Q: What does HSE06 give for WS2O in P6/mmm?
A: The elastic constant C33 is 431.0 GPa, the elastic constant C44 is 39.29 GPa, the highest zone-centre vibration of the computed cell is 509.1 cm⁻¹, the Poisson's ratio (Hill average) is 0.235, the longitudinal speed of sound in a polycrystal is 6.509 km/s and the transverse speed of sound in a polycrystal is 3.830 km/s.

Q: What does PBEsol give for tetragonal Ru2SrSi2 in I4/mmm?
A: The formation energy is -0.68 eV/atom.

Task: estimate the PBEsol result for rhombohedral Sc2CS in R3m (+1% equibiaxial strain in (0001)).
Answer: lowest optical phonon at the zone centre (negative if imaginary) 209.1 cm⁻¹

Task: estimate the r2SCAN+rVV10 result for monoclinic AlTlLi2Se2S2 in C2.
Answer: mean electron effective mass 0.24 m_e

Q: What does PET-OMat-S (machine-learned potential) give for rhombohedral PdCo3GeSi3 in R3?
A: The bulk modulus is 181 GPa.

Task: estimate the HSE06 result for tetragonal WCdBa2O6 in I4/m (remark: doubtful: two programs disagree under PBEsol).
Answer: lowest optical phonon at the zone centre (negative if imaginary) 29.04 cm⁻¹

Task: estimate the HISS result for Ni2Al in Cmc21 (at 10 GPa).
Answer: lowest optical phonon at the zone centre (negative if imaginary) 91.90 cm⁻¹

Task: estimate the vdW-DF result for Cd4MgSe2Te3 in R3m.
Answer: calculated smallest direct gap 0.284 eV

Q: What does vdW-DF2 give for MgCdSe2 in I41/amd?
A: The volume is 24.3 Å³/atom.

Q: What does PBEsol give for Sr2Sn2AsP in Pm?
A: The density is 5.231 g/cm³, the mean distance to the nearest neighbour is 2.872 Å, the mean distance from As to its 2 nearest neighbours is 2.434 Å and the mean distance from P to its 2 nearest neighbours is 2.434 Å.

Task: estimate the DD-r2SCANH result for orthorhombic BaO4I2 in Ccce.
Answer: calculated band gap 3.10 eV

Q: What does vdW-DF-cx give for hexagonal InRuMg2 in P63/mmc (remark: doubtful: it includes the strain energy of another functional's geometry)?
A: The formation energy is -0.01 eV/atom.